Calculated properties

| Crystal | Space group | Case | Method | Lowest zone-center optical phonon frequency (negative if imaginary) [cm-1] |
|---|---|---|---|---|
| B6Th | No. 221 | -0.8% biaxial strain in the (001) plane | DFT (r2SCAN) | 183.9 |